Within HSE06 on r2SCAN geometries, InGaZnO4:Hf (R3m, 11.1% substitution on the In site, [Hf] = 1.4×10²¹ cm⁻³) (crystal with Ga and Zn in separate layers, periodic array of neutral dopants, at the undoped r2SCAN lattice, site symmetry m, no spin-orbit coupling) (remark: not checked against measurements; another form is close in energy, and other methods may prefer it) is found to have a number of conduction electrons per impurity atom of 1.
the gas-phase ion-pair formation e⁻ + GaH2(NEt2) → GaH2⁻ + NEt2⁺ (rearranged) + e⁻ was studied in ωB97M-V//ωB97X-D3(BJ) (remark: not checked against measurements), where its thermodynamic threshold (T = 0 K) equals 7.26 eV.
The reaction SiH4(g) → SiH3* + H* (dissociative adsorption; SiH3 goes to the P atom and H to the Ge atom) at the two atoms of one dimer (bare Ge and bare P) on clean Ge(001) 2×1 (2.56 nm² cell) was studied in transition-state theory on rev-vdW-DF2//r2SCAN+rVV10 (remark: r2SCAN+rVV10 missed its lab check on barriers), where its log rate (base 10, s⁻¹ per free site) with the gas at 1 Torr as the initial state, at 300 °C equals 0.3, its log rate (base 10, s⁻¹ per free site) with the gas at 1 Torr as the initial state, at 400 °C equals 0.7, its log rate (base 10, s⁻¹ per free site) with the gas at 1 Torr as the initial state, at 500 °C equals 0.9, its log10 k_ads→TS (k in s⁻¹) at 300 °C equals 7.5, its log10 k_ads→TS (k in s⁻¹) at 400 °C equals 8.1 and its log10 k_ads→TS (k in s⁻¹) at 500 °C equals 8.6.
the reactant complex of the gas-phase oxidative addition Rh(MeCp) + HCl → RhH(MeCp)Cl (triplet) was studied in ωB97M-V//ωB97X-D3(BJ) (remark: not checked against measurements), where its enthalpy change from the free reactants at 298 K equals -45.6 kJ mol⁻¹.
An oxygen interstitial neighboring a hafnium substitutional on silicon in alpha-quartz SiO2 (charge 0, atom: O with 1 O at 1.54 Å, 1 Si at 1.69 Å and 1 Hf at 2.14 Å, bonded to the defect's own O) was studied in HSE06 ΔSCF on r2SCAN geometries (remark: such values missed their lab check), where its O 1s core-level binding energy shift from the defect-free crystal equals 1.66 eV.
Within r2SCAN+rVV10, tricarbonyl(trimethylenemethane)ruthenium adsorbed on a full inhibitor layer of acetic acid (bound by AcOH → C2H3O* + O* + ½ H2; 3.9 per nm²), less one molecule per cell, on bare Mo(110) (1.54 nm² cell) (remark: it binds more strongly between the inhibitors) is found to have a d(C_ads–Mo_surf), shortest of 2.31 Å, a z-position of the precursor Ru relative to the top heavy atom of the undisturbed layer of 1.3 Å and a total Bader charge of the adsorbed molecule of -0.66 e.
Within ωB97M-V/SMD//B3LYP-D4, the second intermediate species formed when an aqueous H2F3⁻ ion breaks the silicon–oxygen bond of the SiO2 model compound SiF3-OSi(OH)3 (3 further explicit waters, etchant at 1 mol/L, associative path; at this point: adduct) is found to have a Si-O Wiberg bond order (bond to the leaving group) of 0.54, a q_IAO(central Si) of 1.99 e and a q_IAO(leaving O) of -1.04 e.
Within ωB97M-V/SMD//B3LYP-D4 with no outer waters, [Cd(HO2)(H2O)5]⁺(aq) + HO2⁻(aq) ⇌ [Cd(HO2)2(H2O)4](aq) + H2O (ligand, in any protonation state: peroxide) (remark: this method missed its lab check; the method's mean absolute error on like measurements is 8.1 log units; a structure keeps a stray imaginary mode) is found to have a binding constant expressed as log10 K at 25 °C of 6.7 and a standard free energy of reaction (ΔG°_r, 25 °C) of -38.2 kJ mol⁻¹.
Within r2SCAN+rVV10, β-Si3N4(0001) terminated by 6.0 OH and 6.0 NH per nm², after substitution of 6.0 OH per nm² by Cl (1.50 nm² cell) (remark: the starting surface has a lower form) is found to have an E_HOMO of the slab's top half (vs. vacuum level) of -6.45 eV and a conduction band minimum of the slab's upper half relative to vacuum of -1.09 eV.
An unsupported nanowire of diameter 0.57 nm with its axis along [110], made of IrAl [Pm-3m, no. 221] (8 atoms per repeat, as Al4Ir4) was studied in DFT-r2SCAN, where its N_broken/N_bulk for bonds no longer than 3.11 Å in the ideal cut equals 46 % and its fraction of undercoordinated atoms in the ideal bulk-cut structure equals 100 %.
A vacancy of Sr next to interstitial H in tetragonal SrTiO3 [I4/mcm] (charge 0, spin 1/2, about C1 symmetry, nucleus: Ti with 6 O at 1.84 to 2.10 Å, 2.06 Å from the atom with the most spin) was studied in DFT-HSE06 (remark: this charge is never the stable one; some of the distortion may be the host's own), where its local p-channel spin population (PAW-sphere projection) equals -0.003 electrons and its d-projected spin magnetization within the atom's PAW sphere equals -0.027 electrons.
Within DFT-HSE06, an oxygen vacancy close to the interface between amorphous Al2O3 and (-201) β-Ga2O3 (3.4 Å into the amorphous Al2O3 from interface 2, at a site bonded to 3 Al, Fermi level at the VBM of β-Ga2O3, against O2 molecules) (remark: one site in one model; not checked against measurements) is found to have a formation energy of the +1 charge state of 2.92 eV and a formation energy of the 0 charge state of 6.67 eV.